Simulation summary

We ran DD-RSH-CAM on manganese in an interstitial position in HZO in P-1 (atomically ordered alloy) (remark: a lower state may be missing; this method missed its lab check) and found that its lowest value of q among the stable charge states is -1 e.
When manganese at the tantalum position in orthorhombic tantalum(V) nitride (occupying 8f with 6 N neighbours at an average 2.09 Å) is calculated with HSE06 (remark: a lower state may be missing; a further charge may be stable; this method missed its lab check), the lowest value of q among the stable charge states is -2 e.
When Gd on Te's site in alpha-TeO2 in P41212 is calculated with HSE06 (remark: not checked against measurements), the lowest value of q among the stable charge states is -1 e.
We ran HSE06 on Sn on As's site in zinc-blende GaAs in F-43m (remark: not checked against measurements) and found that its lowest value of q among the stable charge states is -1 e.
We ran r2SCAN with HSE06 band edges on interstitial Mn in cubic BAs in F-43m (remark: a lower state may be missing) and found that its lowest value of q among the stable charge states is -1 e.
When Ba on Zn's site in Zn2SnO4 in P4122 (on the 4c site with 4 O neighbours at a mean 1.99 Å) is calculated with HSE06, the lowest value of q among the stable charge states is 0.00 e.
When iron at the tantalum position in ferroelectric lithium tantalate is calculated with r2SCAN with HSE06 band edges (remark: a further charge may be stable; this method missed its lab check), the lowest value of q among the stable charge states is -3 e.
When Cr on Cd's site in Mg3CdTe4 in P-43m (an ordered alloy) is calculated with DD-RSH-CAM (remark: this method missed its lab check), the lowest value of q among the stable charge states is -1 e.
We ran HSE06 on tungsten in an interstitial position in B-niobium(V) oxide (remark: a lower state may be missing; a further charge may be stable; this method missed its lab check) and found that its lowest value of q among the stable charge states is 0.00 e.
We ran DD-RSH-CAM on rhenium at the hafnium position in monoclinic hafnia and found that its lowest value of q among the stable charge states is -5 e.
We ran HSE06 on rhodium at the aluminum position in gallium aluminum antimonide GaAlSb2 in P-4m2 (atomically ordered alloy) (remark: a charge may not be stable) and found that its lowest value of q among the stable charge states is -2 e.
We ran DD-RSH-CAM on lead at the aluminum position in Al8SbAs7 in F-43m (ordered alloy, 16e Wyckoff site, 4-fold As coordination, average bond length 2.48 Å) (remark: a charge may not be stable; this method missed its lab check) and found that its lowest value of q among the stable charge states is -1 e.
We ran DD-RSH-CAM on arsenic at the zinc position in Zn4SeS3 in P-43m (atomically ordered alloy) (remark: a charge may not be stable) and found that its lowest value of q among the stable charge states is -2 e.
We ran DD-RSH-CAM on silicon at the selenium position in Ge4Se3S in P-1 (ordered alloy, Wyckoff position 2i, coordinated by 3 Ge at an average distance of 2.57 Å) (remark: a further charge may be stable) and found that its lowest value of q among the stable charge states is -2 e.
When Re on Al's site in Al7BN8 in Cm (an ordered alloy, on the 4b site with 4 N neighbours at a mean 1.90 Å) is calculated with DD-RSH-CAM (remark: the carriers may be the host's own; a charge may not be stable), the lowest value of q among the stable charge states is -3 e.
We ran HSE06 on iridium at the gallium position in zinc-blende gallium antimonide in F-43m and found that its lowest value of q among the stable charge states is -1 e.